Relaxed structures from a DFT study of Si2Cl6 adsorbed on Si-terminated tetragonal MoSi2(112) precovered with 8.1 CO per nm²

They can include metastable forms and reference structures, such as a clean host or a free molecule. Learned potentials proposed many of the starting structures, and made any amorphous part.

A slab (C10Cl6Mo24O10Si62), relaxed in rev-vdW-DF2 with the first 48 atoms held:
112
Lattice="12.8556 0 0 -3.222 9.6417 0 0 0 30" pbc="T T F"
Si 3.178 3.18 6
Si 9.606 3.18 6
Si -0.039 6.394 6
Si 6.389 6.394 6
Si 3.172 9.608 6
Si 9.6 9.608 6
Si 5.609 2.397 6.673
Si 12.036 2.397 6.673
Si 2.392 5.611 6.673
Si 8.82 5.611 6.673
Si -0.825 8.825 6.673
Si 5.603 8.825 6.673
Mo 1.581 1.583 7.321
Mo 8.009 1.583 7.321
Mo 4.793 4.797 7.321
Mo 11.22 4.797 7.321
Mo 1.576 8.011 7.321
Mo 8.004 8.011 7.321
Si 3.982 0.769 7.968
Si 10.41 0.769 7.968
Si 0.765 3.983 7.968
Si 7.193 3.983 7.968
Si 3.977 7.197 7.968
Si 10.404 7.197 7.968
Si 3.196 3.199 8.641
Si 9.624 3.199 8.641
Si -0.02 6.413 8.641
Si 6.407 6.413 8.641
Si 3.191 9.627 8.641
Si 9.619 9.627 8.641
Mo 5.597 2.385 9.289
Mo 12.024 2.385 9.289
Mo 2.38 5.599 9.289
Mo 8.808 5.599 9.289
Mo -0.836 8.813 9.289
Mo 5.591 8.813 9.289
Si 1.57 1.571 9.937
Si 7.997 1.571 9.937
Si 4.781 4.785 9.937
Si 11.209 4.785 9.937
Si 1.564 7.999 9.937
Si 7.992 7.999 9.937
Si 4 0.787 10.609
Si 10.428 0.787 10.609
Si 0.784 4.001 10.609
Si 7.212 4.001 10.609
Si 3.995 7.215 10.609
Si 10.423 7.215 10.609
Mo -0.066 6.388 11.239
Mo 0.008 0.004 11.298
Mo 3.231 3.205 11.31
Mo 9.593 3.165 11.308
Mo 3.167 9.622 11.255
Mo 6.439 6.417 11.428
Si 8.898 5.532 11.833
Si -0.743 8.737 11.822
Si 5.565 2.387 11.931
Si 2.362 5.645 11.921
Si 5.535 8.868 11.854
Si 12.001 2.382 12.059
Si 1.543 1.784 12.483
Si 8.179 8.179 12.528
Si 8.014 1.556 12.608
Si -1.58 4.841 12.648
Si 4.815 4.859 12.663
Si 1.393 7.878 12.923
Mo 0.845 4.077 13.164
Mo 10.41 7.176 13.238
Mo 3.911 0.788 13.269
Mo 10.359 0.759 13.297
Mo 3.928 7.248 13.299
Mo 7.233 3.871 13.428
Si 3.132 9.493 13.7
Si 9.714 3.188 13.809
Si -1.925 9.529 13.826
Si 3.179 3.182 13.882
Si 6.291 7.801 13.938
Si 8.057 6.202 14.012
Si -0.178 6.541 14.075
Si 5.994 1.915 14.508
Si 2.51 5.577 14.646
Si 12.335 1.001 14.927
Si 5.155 4.401 15.015
C 3.758 0.074 15.146
C 9.456 0.781 15.086
C 0.749 5.367 15.154
C 10.346 7.357 15.235
C 3.901 7.767 15.248
Si -0.248 3.314 15.262
C 7.745 3.636 15.34
C 10.769 3.906 15.341
O 8.965 0.788 16.142
C 5.264 2.657 16.108
O 10.333 4.698 16.14
C 3.707 5.16 16.135
O 0.484 9.302 16.23
O 0.455 4.512 16.252
O 10.326 7.54 16.384
O 3.895 8.068 16.375
O 7.944 3.495 16.48
C 12.148 0.426 16.695
O 4.899 2.401 17.207
O 3.593 5.191 17.319
Cl 7.325 6.523 17.373
O 12.017 0.199 17.812
Cl 9.943 2.996 18.995
Cl -1.614 6.085 19.177
Si 7.603 5.815 19.306
Cl 6.177 4.403 19.671
Si 9.715 4.876 19.781
Cl 7.366 7.429 20.543
Cl 9.739 4.71 21.825

A slab (C10Cl6Mo24O10Si62), relaxed in rev-vdW-DF2 with the first 48 atoms held:
112
Lattice="12.8556 0 0 -3.222 9.6417 0 0 0 30" pbc="T T F"
Si 3.178 3.18 6
Si 9.606 3.18 6
Si -0.039 6.394 6
Si 6.389 6.394 6
Si 3.172 9.608 6
Si 9.6 9.608 6
Si 5.609 2.397 6.673
Si 12.036 2.397 6.673
Si 2.392 5.611 6.673
Si 8.82 5.611 6.673
Si -0.825 8.825 6.673
Si 5.603 8.825 6.673
Mo 1.581 1.583 7.321
Mo 8.009 1.583 7.321
Mo 4.793 4.797 7.321
Mo 11.22 4.797 7.321
Mo 1.576 8.011 7.321
Mo 8.004 8.011 7.321
Si 3.982 0.769 7.968
Si 10.41 0.769 7.968
Si 0.765 3.983 7.968
Si 7.193 3.983 7.968
Si 3.977 7.197 7.968
Si 10.404 7.197 7.968
Si 3.196 3.199 8.641
Si 9.624 3.199 8.641
Si -0.02 6.413 8.641
Si 6.407 6.413 8.641
Si 3.191 9.627 8.641
Si 9.619 9.627 8.641
Mo 5.597 2.385 9.289
Mo 12.024 2.385 9.289
Mo 2.38 5.599 9.289
Mo 8.808 5.599 9.289
Mo -0.836 8.813 9.289
Mo 5.591 8.813 9.289
Si 1.57 1.571 9.937
Si 7.997 1.571 9.937
Si 4.781 4.785 9.937
Si 11.209 4.785 9.937
Si 1.564 7.999 9.937
Si 7.992 7.999 9.937
Si 4 0.787 10.609
Si 10.428 0.787 10.609
Si 0.784 4.001 10.609
Si 7.212 4.001 10.609
Si 3.995 7.215 10.609
Si 10.423 7.215 10.609
Mo 3.211 3.184 11.258
Mo 9.606 3.201 11.274
Mo -0.03 6.418 11.3
Mo 6.388 6.394 11.287
Mo 3.142 9.61 11.284
Mo 9.637 9.617 11.322
Si -0.759 8.769 11.842
Si 5.577 2.418 11.906
Si 2.397 5.616 11.943
Si 8.803 5.649 11.946
Si 11.996 2.39 12.048
Si 5.638 8.779 12.02
Si 8.013 1.574 12.548
Si 1.541 1.789 12.465
Si 11.226 4.825 12.635
Si 4.806 4.783 12.672
Si 1.549 8.012 12.708
Si 8.078 8.111 12.88
Mo 0.809 4.072 13.102
Mo 10.394 0.831 13.212
Mo 7.243 4.015 13.197
Mo 3.948 0.813 13.275
Mo -2.401 7.199 13.258
Mo 3.954 7.219 13.253
Si 9.525 3.088 13.81
Si 6.379 6.571 13.837
Si 3.214 9.547 13.784
Si -1.931 9.569 13.838
Si 3.144 3.152 13.85
Si -0.097 6.46 13.903
Si 6.078 2.126 14.465
Si 2.801 5.39 14.666
Si 8.767 5.633 14.675
Si 12.318 1.087 14.872
C 9.548 0.589 15.027
C 10.672 3.938 15.038
C 0.94 5.333 15.004
C 3.861 0.063 15.145
Si -0.383 3.407 15.233
C -2.318 7.482 15.247
C 4.227 7.654 15.204
Si 6.111 4.68 15.458
O 10.088 4.892 15.717
O 9.098 0.544 16.098
O 0.387 4.644 16.124
C 4.157 4.968 16.137
C 7.469 6.022 16.151
O 0.622 9.292 16.229
C 5.98 2.833 16.294
O 4.34 7.86 16.343
O -2.21 7.662 16.394
C 12.177 0.412 16.627
O 7.544 6.705 17.13
O 3.953 4.872 17.306
O 5.929 2.441 17.414
O 12.109 0.099 17.724
Cl 10.74 3.107 18.335
Cl 1.297 6.501 18.5
Cl 1.65 3.109 18.735
Cl 10.363 6.249 19.395
Si 0.849 4.814 19.563
Si -1.486 4.507 19.722
Cl 1.611 5.028 21.45
Cl 10.914 3.77 21.575

A slab (C10Cl6Mo24O10Si62), relaxed in rev-vdW-DF2 with the first 48 atoms held:
112
Lattice="12.8556 0 0 -3.222 9.6417 0 0 0 30" pbc="T T F"
Si 3.178 3.18 6
Si 9.606 3.18 6
Si -0.039 6.394 6
Si 6.389 6.394 6
Si 3.172 9.608 6
Si 9.6 9.608 6
Si 5.609 2.397 6.673
Si 12.036 2.397 6.673
Si 2.392 5.611 6.673
Si 8.82 5.611 6.673
Si -0.825 8.825 6.673
Si 5.603 8.825 6.673
Mo 1.581 1.583 7.321
Mo 8.009 1.583 7.321
Mo 4.793 4.797 7.321
Mo 11.22 4.797 7.321
Mo 1.576 8.011 7.321
Mo 8.004 8.011 7.321
Si 3.982 0.769 7.968
Si 10.41 0.769 7.968
Si 0.765 3.983 7.968
Si 7.193 3.983 7.968
Si 3.977 7.197 7.968
Si 10.404 7.197 7.968
Si 3.196 3.199 8.641
Si 9.624 3.199 8.641
Si -0.02 6.413 8.641
Si 6.407 6.413 8.641
Si 3.191 9.627 8.641
Si 9.619 9.627 8.641
Mo 5.597 2.385 9.289
Mo 12.024 2.385 9.289
Mo 2.38 5.599 9.289
Mo 8.808 5.599 9.289
Mo -0.836 8.813 9.289
Mo 5.591 8.813 9.289
Si 1.57 1.571 9.937
Si 7.997 1.571 9.937
Si 4.781 4.785 9.937
Si 11.209 4.785 9.937
Si 1.564 7.999 9.937
Si 7.992 7.999 9.937
Si 4 0.787 10.609
Si 10.428 0.787 10.609
Si 0.784 4.001 10.609
Si 7.212 4.001 10.609
Si 3.995 7.215 10.609
Si 10.423 7.215 10.609
Mo 12.845 -0.001 11.295
Mo 3.203 3.193 11.279
Mo 9.594 3.163 11.338
Mo -0.035 6.397 11.291
Mo 6.415 6.418 11.322
Mo 3.165 9.598 11.331
Si 8.893 5.547 11.811
Si -0.783 8.742 11.826
Si 5.548 2.398 11.904
Si 2.405 5.593 11.854
Si 5.561 8.832 11.921
Si 11.997 2.378 12.03
Si 1.532 1.739 12.496
Si 8.068 8.233 12.512
Si 4.82 4.847 12.579
Si 7.974 1.601 12.669
Si -1.601 4.822 12.666
Si 1.551 8.021 12.683
Mo 3.923 0.755 13.238
Mo 0.828 4.056 13.165
Mo 10.421 7.162 13.234
Mo 10.335 0.821 13.359
Mo 7.178 4.003 13.354
Mo 3.998 7.242 13.431
Si -1.906 9.492 13.846
Si 6.38 0.133 13.851
Si 9.614 3.306 13.855
Si 7.953 6.329 13.867
Si -0.122 6.409 13.877
Si 2.97 3.034 14.148
Si 5.458 2.416 14.438
Si 2.112 5.849 14.411
Si 6.298 8.138 14.369
Si -0.425 2.926 14.899
Si 5.47 5.65 14.913
Si 12.247 0.644 15.021
C 3.721 0.019 15.102
C 9.376 0.998 15.104
C 10.234 7.199 15.24
C 7.503 3.778 15.331
C 3.674 7.963 15.28
C 4.262 3.419 15.408
C 10.77 3.754 15.463
O 4.601 4.619 15.975
C 6.326 7.106 16.069
O 8.861 1.071 16.151
O 0.432 9.204 16.17
C 1.755 5.816 16.254
O 10.432 4.38 16.424
O 10.147 7.306 16.394
O 3.517 8.191 16.421
O 7.638 3.71 16.484
C 11.963 0.435 16.829
O 6.738 7.155 17.186
O 1.511 5.728 17.371
Cl 2.113 2.188 17.81
O 11.918 0.23 17.96
Cl 5.432 1.604 18.212
Si 3.659 1.977 19.167
Cl 4.582 5.457 19.222
Cl 3.21 0.405 20.394
Si 3.85 3.959 20.401
Cl 2.001 4.472 21.116
Cl 5.131 3.626 21.961

A slab (C10Mo24O10Si60), relaxed in rev-vdW-DF2 with the first 48 atoms held:
104
Lattice="12.8556 0 0 -3.222 9.6417 0 0 0 30" pbc="T T F"
Si 3.178 3.18 6
Si 9.606 3.18 6
Si -0.039 6.394 6
Si 6.389 6.394 6
Si 3.172 9.608 6
Si 9.6 9.608 6
Si 5.609 2.397 6.673
Si 12.036 2.397 6.673
Si 2.392 5.611 6.673
Si 8.82 5.611 6.673
Si -0.825 8.825 6.673
Si 5.603 8.825 6.673
Mo 1.581 1.583 7.321
Mo 8.009 1.583 7.321
Mo 4.793 4.797 7.321
Mo 11.22 4.797 7.321
Mo 1.576 8.011 7.321
Mo 8.004 8.011 7.321
Si 3.982 0.769 7.968
Si 10.41 0.769 7.968
Si 0.765 3.983 7.968
Si 7.193 3.983 7.968
Si 3.977 7.197 7.968
Si 10.404 7.197 7.968
Si 3.196 3.199 8.641
Si 9.624 3.199 8.641
Si -0.02 6.413 8.641
Si 6.407 6.413 8.641
Si 3.191 9.627 8.641
Si 9.619 9.627 8.641
Mo 5.597 2.385 9.289
Mo 12.024 2.385 9.289
Mo 2.38 5.599 9.289
Mo 8.808 5.599 9.289
Mo -0.836 8.813 9.289
Mo 5.591 8.813 9.289
Si 1.57 1.571 9.937
Si 7.997 1.571 9.937
Si 4.781 4.785 9.937
Si 11.209 4.785 9.937
Si 1.564 7.999 9.937
Si 7.992 7.999 9.937
Si 4 0.787 10.609
Si 10.428 0.787 10.609
Si 0.784 4.001 10.609
Si 7.212 4.001 10.609
Si 3.995 7.215 10.609
Si 10.423 7.215 10.609
Mo 12.845 0 11.296
Mo 3.203 3.193 11.282
Mo 9.593 3.163 11.339
Mo -0.035 6.397 11.291
Mo 6.414 6.417 11.321
Mo 3.164 9.6 11.331
Si 8.892 5.547 11.81
Si -0.781 8.741 11.825
Si 5.547 2.397 11.907
Si 2.404 5.595 11.853
Si 5.56 8.833 11.921
Si 11.997 2.379 12.027
Si 1.533 1.741 12.496
Si 8.068 8.233 12.511
Si 4.819 4.85 12.575
Si 7.972 1.6 12.671
Si -1.602 4.822 12.667
Si 1.548 8.026 12.689
Mo 3.918 0.759 13.244
Mo 0.829 4.059 13.164
Mo 10.42 7.16 13.233
Mo 10.338 0.821 13.358
Mo 7.171 4.001 13.359
Mo 3.998 7.241 13.426
Si -1.898 9.489 13.842
Si 6.373 0.135 13.851
Si 9.61 3.304 13.853
Si 7.947 6.327 13.864
Si -0.122 6.414 13.879
Si 2.964 3.037 14.159
Si 5.448 2.423 14.446
Si 2.113 5.851 14.406
Si 6.296 8.134 14.368
Si -0.432 2.922 14.886
Si 5.456 5.643 14.918
Si 12.254 0.638 15.012
C 3.708 0.106 15.139
C 9.382 0.998 15.106
C 10.222 7.196 15.238
C 7.505 3.778 15.335
C 3.671 7.977 15.269
C 4.25 3.405 15.444
C 10.767 3.751 15.458
O 4.594 4.616 15.988
C 6.321 7.102 16.069
O 8.873 1.071 16.154
C 1.762 5.817 16.249
O 0.416 9.359 16.233
O 10.435 4.38 16.42
O 10.129 7.304 16.391
O 3.511 8.203 16.411
O 7.642 3.709 16.486
C 12 0.462 16.827
O 6.741 7.148 17.182
O 1.523 5.725 17.367
O 11.988 0.284 17.964
